First-principles data

Task: estimate the RPBE result for a single Al adatom on Al(111) with Cr in a quarter of its top layer (remark: not checked against measurements; the added element's arrangement is assumed).
Answer: hopping diffusion barrier in the easiest direction 0.133 eV and barrier for exchange with a surface atom 0.352 eV

Task: estimate the r²SCAN+rVV10 result for an isolated Ni adatom on Ag(100) (remark: this method missed its lab check on barriers).
Answer: hopping diffusion barrier in the easiest direction 0.743 eV and barrier for exchange with a surface atom 0.483 eV

Task: estimate the DFT (PBEsol) result for a single adsorbed tantalum atom on (100)-oriented copper strained 1.5% in biaxial tension (remark: not checked against measurements; functionals disagree on its spin).
Answer: hopping diffusion barrier in the easiest direction 0.810 eV and barrier for exchange with a surface atom 0.357 eV

Task: estimate the RPBE result for an adsorbed Sn monomer on TiN(111) precovered with one monolayer of O in the positions of the next N atoms (remark: the same calculation in r2SCAN+rVV10 missed its lab check on barriers; an idealized termination).
Answer: hopping diffusion barrier in the easiest direction 0.265 eV

Task: estimate the HSE06//r²SCAN+rVV10 result for a single Al adatom on bare rutile TiO2(110) (remark: the same calculation in r2SCAN+rVV10 missed its lab check on barriers; the adatom is metastable, as it's lower once it enters or rearranges the surface; the program warned about an electronic state; may depend on the cell and k-mesh; depends on the slab's thickness).
Answer: hopping diffusion barrier in the easiest direction 0.233 eV and hopping diffusion barrier in the second easiest direction 1.477 eV

Task: estimate the r²SCAN+rVV10 result for a single In adatom on θ-TaN(0001), with a full layer of NH in the places of the next N (remark: this method missed its lab check on barriers; the program warned about an electronic state; the slab's magnetism may be an artefact; an idealized termination).
Answer: hopping diffusion barrier in the easiest direction 0.138 eV

Q: What does rev-vdW-DF2 give for a single bismuth adatom on a bare TaC(100) surface (remark: the same calculation in r2SCAN+rVV10 missed its lab check on barriers)?
A: The hopping diffusion barrier in the easiest direction is 0.806 eV.

Task: estimate the HSE06//r²SCAN+rVV10 result for a single silicon adatom on a bare InP(110) surface (remark: the same calculation in r2SCAN+rVV10 missed its lab check on barriers; the adatom is metastable, as it's lower once it enters or rearranges the surface).
Answer: hopping diffusion barrier in the easiest direction 0.452 eV and hopping diffusion barrier in the second easiest direction 0.779 eV

Q: What does rev-vdW-DF2 give for a single Ni adatom on bare CoSi2(111), ending in a Si-Co-Si trilayer (remark: the same calculation in r2SCAN+rVV10 missed its lab check on barriers)?
A: The hopping diffusion barrier in the easiest direction is 1.651 eV.

Q: What does DFT (PBEsol) give for a single chlorine adatom on a bare InAs(110) surface (remark: the same calculation in r2SCAN+rVV10 missed its lab check on barriers)?
A: The hopping diffusion barrier in the easiest direction is 0.292 eV and the hopping diffusion barrier in the second easiest direction is 0.791 eV.

Q: What does r²SCAN+rVV10 give for an isolated Mn adatom on monolayer MoS₂ under 1.5% biaxial tensile strain (remark: this method missed its lab check on barriers; may depend on the cell and k-mesh; assumes that the spin changes freely along the path; functionals disagree on its spin)?
A: The hopping diffusion barrier in the easiest direction is 0.272 eV.

Q: What does RPBE give for Ni/Ir(111) (single adatom, 3% biaxial compression) (remark: not checked against measurements)?
A: The hopping diffusion barrier in the easiest direction is 0.194 eV.

Q: What does r²SCAN+rVV10 give for an isolated Zn atom on the clean (10-10) surface of wurtzite-phase ZnO (remark: this method missed its lab check on barriers)?
A: The hopping diffusion barrier in the easiest direction is 0.352 eV and the hopping diffusion barrier in the second easiest direction is 0.574 eV.

Task: estimate the DFT (PBEsol) result for a single V adatom on Ru(0001) (remark: the same calculation in r2SCAN+rVV10 missed its lab check on barriers).
Answer: hopping diffusion barrier in the easiest direction 0.476 eV

Q: What does r²SCAN+rVV10 give for an isolated Mg adatom on W(110) (remark: this method missed its lab check on barriers)?
A: The hopping diffusion barrier in the easiest direction is 0.250 eV.

Task: estimate the HSE06//r²SCAN+rVV10 result for a single Na adatom on monolayer MoTe2 (remark: the same calculation in r2SCAN+rVV10 missed its lab check on barriers).
Answer: hopping diffusion barrier in the easiest direction 0.050 eV

Task: estimate the r²SCAN+rVV10 result for an isolated Si adatom on Ni(100) (remark: this method missed its lab check on barriers).
Answer: hopping diffusion barrier in the easiest direction 1.034 eV and barrier for exchange with a surface atom 0.918 eV

Task: estimate the HSE06//r²SCAN+rVV10 result for a single V adatom on monolayer MoSe2 (remark: the same calculation in r2SCAN+rVV10 missed its lab check on barriers).
Answer: hopping diffusion barrier in the easiest direction 0.382 eV

Task: estimate the HSE06//r²SCAN+rVV10 result for an isolated Ti adatom on monolayer WSe₂ under 1.5% biaxial tensile strain (remark: the same calculation in r2SCAN+rVV10 missed its lab check on barriers).
Answer: hopping diffusion barrier in the easiest direction 0.276 eV

Q: What does HSE06//r²SCAN+rVV10 give for a single V adatom on monolayer WS2 (remark: the same calculation in r2SCAN+rVV10 missed its lab check on barriers)?
A: The hopping diffusion barrier in the easiest direction is 0.421 eV.

Q: What does RPBE give for an isolated Ni adatom on Rh(111) (remark: the same calculation in r2SCAN+rVV10 missed its lab check on barriers)?
A: The hopping diffusion barrier in the easiest direction is 0.139 eV.

Task: estimate the RPBE result for an isolated Os adatom on Ti(0001) (remark: the same calculation in r2SCAN+rVV10 missed its lab check on barriers).
Answer: hopping diffusion barrier in the easiest direction 0.273 eV

Q: What does r²SCAN+rVV10 give for a lone Os adatom on the H-terminated diamond(111) surface, one H per top-layer C atom (remark: this method missed its lab check on barriers; the adatom is metastable, as it's lower once it enters or rearranges the surface; it may sink or react before it hops; it has partly or wholly broken a bond of the surface; assumes that the spin changes freely along the path)?
A: The hopping diffusion barrier in the easiest direction is 0.611 eV.

Q: What does r²SCAN+rVV10 give for a single Cu adatom on the Ta(110) surface whose outermost layer is one-quarter Bi (remark: not checked against measurements; the search for paths was incomplete; a lower route may have been missed; the adatom is metastable, as it's lower once it enters or rearranges the surface; a saddle lies slightly off the traced path; probably depends on the cell's size; the added element's arrangement is assumed)?
A: The hopping diffusion barrier in the easiest direction is 0.792 eV.